With HSE12, we obtain for Pt₂PdAu₃ [P3̄m1] (remark: doubtful) an energy of mixing from PtPd2 and PtAu2 in the P-3m1 structure of -46.33 meV/atom.